Calculated properties

1. WC in P-6m2, #187, random distribution of F on the C sublattice, 11.8 defects per 100 lattice sites, i.e. 24% of the C sublattice, static lattice, directionally averaged: LDA + Kubo-Greenwood on PBEsol geometries (remark: many defects may have changed form on relaxing) electrical resistivity in the T → 0 limit 254 uOhm cm, residual resistivity per unit defect concentration 22 μΩ cm per % of sites
2. Al2Ti in Cmmm, #65, anti-site disordering, order parameter η = -0.01 (η = 1 ordered, η = 0 random), parallel initial spins, ions fixed, isotropic average, Mott two-current model (channel conductivities added): r²SCAN + Kubo-Greenwood on PBEsol geometries (remark: not checked against measurements; spin mixing could raise it; this functional tends to overestimate metals' moments; relaxed without spin) electrical resistivity in the T → 0 limit 153 uOhm cm
3. Ru in P63/mmc, #194, random distribution of Zr on the Ru sublattice, concentration of 6.2 per 100 host sites, no thermal vibrations, isotropic average: r²SCAN + Kubo-Greenwood on PBEsol geometries electrical resistivity in the T → 0 limit 27.6 uOhm cm, residual resistivity per unit defect concentration 4.4 μΩ cm per % of sites
4. Zr4Al3 in P6/mmm, #191, anti-site disordering, degree of long-range order η = 0.01, 1 for perfect order, 0 for a random alloy, no lattice vibrations, isotropic average: r²SCAN + Kubo-Greenwood on PBEsol geometries (remark: not checked against measurements; the lattice partly rebuilt itself on relaxing; a cell changed shape, which a film might not allow) electrical resistivity in the T → 0 limit 185 uOhm cm
5. Al in Fm-3m, #225, random distribution of Mg on the Al sublattice, concentration of 25.0 per 100 host sites, no thermal vibrations, isotropic average: PBEsol + Kubo-Greenwood electrical resistivity in the T → 0 limit 8.8 uOhm cm, residual resistivity per unit defect concentration 0.35 μΩ cm per % of sites
6. Ta in Im-3m, randomly placed Zn atoms on Ta sites, 12.0 per 100 lattice sites, atoms at rest, averaged over directions: r²SCAN + Kubo-Greenwood on PBEsol geometries electrical resistivity in the T → 0 limit 60.2 uOhm cm, residual resistivity per unit defect concentration 5.0 μΩ cm per % of sites
7. Cu in Fm-3m, randomly placed Ta atoms on Cu sites, 2.9 per 100 lattice sites, atoms at rest, averaged over directions: r²SCAN + Kubo-Greenwood on PBEsol geometries electrical resistivity in the T → 0 limit 36.2 uOhm cm, residual resistivity per unit defect concentration 13 μΩ cm per % of sites
8. Rh in Fm-3m, #225, random distribution of Ru on the Rh sublattice, concentration of 25.0 per 100 host sites, no thermal vibrations, isotropic average: PBEsol + Kubo-Greenwood electrical resistivity in the T → 0 limit 8.2 uOhm cm, residual resistivity per unit defect concentration 0.33 μΩ cm per % of sites
9. Ni3Al in Pm-3m, #221, anti-site disordering, order parameter η = 0.74 (η = 1 ordered, η = 0 random), parallel initial spins, ions fixed, isotropic average, Mott two-current model (channel conductivities added): r²SCAN + Kubo-Greenwood on PBEsol geometries (remark: not checked against measurements; the extrapolation to zero broadening is over 20% unsure; spin mixing could raise it; spin-orbit coupling, which is left out, would probably raise it; functionals differ widely on it; any ferromagnetism of this host is weak, and may not be real; this functional tends to overestimate metals' moments) electrical resistivity in the T → 0 limit 53.4 uOhm cm
10. amorphous Ru72Mo18N10, melt-quenched, atoms at rest: PBEsol + Kubo-Greenwood (remark: the same calculation in r2SCAN missed its lab check on glasses; a learned potential made the glass) residual (temperature-independent) part of the resistivity 110 uOhm cm
11. NiSi2 in Fm-3m, #225, random distribution of Cl on the Si sublattice, 5.8 defects per 100 lattice sites, i.e. 9% of the Si sublattice, static lattice, directionally averaged: LDA + Kubo-Greenwood on PBEsol geometries (remark: many defects may have changed form on relaxing) electrical resistivity in the T → 0 limit 115 uOhm cm, residual resistivity per unit defect concentration 20 μΩ cm per % of sites
12. CuAl2 in I4/mcm, #140, random distribution of Co on the Cu sublattice, 2.9 defects per 100 lattice sites, i.e. 9% of the Cu sublattice, static lattice, directionally averaged: LDA + Kubo-Greenwood on PBEsol geometries electrical resistivity in the T → 0 limit 7.5 uOhm cm, residual resistivity per unit defect concentration 2.6 μΩ cm per % of sites
13. Mo in Im-3m, #229, random distribution of Sn on the Mo sublattice, concentration of 3.0 per 100 host sites, no thermal vibrations, isotropic average: r²SCAN + Kubo-Greenwood on PBEsol geometries electrical resistivity in the T → 0 limit 22.9 uOhm cm, residual resistivity per unit defect concentration 7.6 μΩ cm per % of sites
14. MoSi2 in I4/mmm, #139, anti-site disordering, order parameter η = 0.76 (η = 1 ordered, η = 0 random), parallel initial spins, ions fixed, isotropic average, Mott two-current model (channel conductivities added): PBEsol + Kubo-Greenwood (remark: not checked against measurements; the true value may be far higher, owing to localization; the host has few or slow carriers, so it may be off severalfold; run without spin, though such a defect may be magnetic; relaxed without spin) electrical resistivity in the T → 0 limit 399 uOhm cm
15. Ir in Fm-3m, randomly placed Br atoms on Ir sites, 2.9 per 100 lattice sites, atoms at rest, averaged over directions: LDA + Kubo-Greenwood on PBEsol geometries electrical resistivity in the T → 0 limit 14.8 uOhm cm, residual resistivity per unit defect concentration 5.1 μΩ cm per % of sites
16. ZrN in Fm-3m, #225, random distribution of Ru on the Zr sublattice, 2.9 defects per 100 lattice sites, i.e. 6% of the Zr sublattice, static lattice, directionally averaged: PBEsol + Kubo-Greenwood electrical resistivity in the T → 0 limit 35.4 uOhm cm, residual resistivity per unit defect concentration 12 μΩ cm per % of sites
17. Co in P63/mmc, randomly placed interstitial O atoms, 3.1 per 100 lattice sites, begun with parallel moments, atoms at rest, averaged over directions, two spin channels in parallel: PBEsol + Kubo-Greenwood (remark: not checked against measurements; spin mixing could raise it; functionals differ widely on it) electrical resistivity in the T → 0 limit 37.6 uOhm cm, residual resistivity per unit defect concentration 12 μΩ cm per % of sites
18. RhAl in Pm-3m, randomly placed Ti atoms on Al sites, 2.8 per 100 lattice sites, or 6% of the Al sites, atoms at rest, averaged over directions: PBEsol + Kubo-Greenwood (remark: the extrapolation to zero broadening is over 20% unsure) electrical resistivity in the T → 0 limit 40.2 uOhm cm, residual resistivity per unit defect concentration 14 μΩ cm per % of sites
19. TaN in Fm-3m, randomly placed Cl atoms on N sites, 12.0 per 100 lattice sites, or 24% of the N sites, atoms at rest, averaged over directions: r²SCAN + Kubo-Greenwood on PBEsol geometries (remark: the perfect host distorts too; part may come from the host's own distortion; the lattice partly rebuilt itself on relaxing; a cell changed shape, which a film might not allow; not fully relaxed) electrical resistivity in the T → 0 limit 278 uOhm cm, residual resistivity per unit defect concentration 23 μΩ cm per % of sites
20. amorphous phase of Ru36Al54N10, quenched from the melt, no thermal motion: PBEsol + Kubo-Greenwood (remark: the same calculation in r2SCAN missed its lab check on glasses; the true value may be far higher, owing to localization; a learned potential made the glass) residual (temperature-independent) part of the resistivity 319 uOhm cm
21. Zr3Al in Pm-3m, #221, random distribution of aluminum vacancies, 5.8 defects per 100 lattice sites, i.e. 23% of the Al sublattice, static lattice, directionally averaged: PBEsol + Kubo-Greenwood (remark: the extrapolation to zero broadening is over 20% unsure; may be somewhat high, as the method gives the perfect crystal a resistivity too) electrical resistivity in the T → 0 limit 53.2 uOhm cm, residual resistivity per unit defect concentration 9.2 μΩ cm per % of sites
22. W in Im-3m, #229, random distribution of I on the W sublattice, concentration of 6.0 per 100 host sites, no thermal vibrations, isotropic average: LDA + Kubo-Greenwood on PBEsol geometries (remark: spin-orbit coupling, which is left out, would probably raise it) electrical resistivity in the T → 0 limit 58.0 uOhm cm, residual resistivity per unit defect concentration 9.7 μΩ cm per % of sites
23. NiSi in Pnma, #62, random distribution of Ti on the Ni sublattice, 3.1 defects per 100 lattice sites, i.e. 6% of the Ni sublattice, static lattice, directionally averaged: r²SCAN + Kubo-Greenwood on PBEsol geometries electrical resistivity in the T → 0 limit 109 uOhm cm, residual resistivity per unit defect concentration 35 μΩ cm per % of sites
24. RuAl in Pm-3m, #221, random distribution of aluminum vacancies, defects on 11.8 out of 100 sites in the crystal or 24% of aluminum positions, ferromagnetic start, no atomic motion, orientational average, majority and minority spins conducting in parallel: PBEsol + Kubo-Greenwood (remark: spin mixing could raise it; relaxed without spin) electrical resistivity in the T → 0 limit 75.5 uOhm cm, residual resistivity per unit defect concentration 6.4 μΩ cm per % of sites
25. LaSi2 in I41/amd, #141, random distribution of lanthanum vacancies, 6.2 defects per 100 lattice sites, i.e. 19% of the La sublattice, static lattice, directionally averaged: r²SCAN + Kubo-Greenwood on PBEsol geometries (remark: from only two cells) electrical resistivity in the T → 0 limit 58.6 uOhm cm, residual resistivity per unit defect concentration 9.4 μΩ cm per % of sites
26. Ta2N in P-3m1, #164, random distribution of F on the N sublattice, 12.1 defects per 100 lattice sites, i.e. 36% of the N sublattice, static lattice, directionally averaged: r²SCAN + Kubo-Greenwood on PBEsol geometries (remark: the lattice partly rebuilt itself on relaxing; a cell changed shape, which a film might not allow) electrical resistivity in the T → 0 limit 181 uOhm cm, residual resistivity per unit defect concentration 15 μΩ cm per % of sites